DFT results

formula & symmetry & theory & remark & enthalpy of mixing ΔH_mix from the Immm end members Ba2PdO3 and Ca2PdO3 [meV per atom] \\
\hline
Ba3 Ca1 O6 Pd2 & C2, no. 5 & revTPSS & doubtful: it includes the strain energy of another functional's geometry & 25.62 \\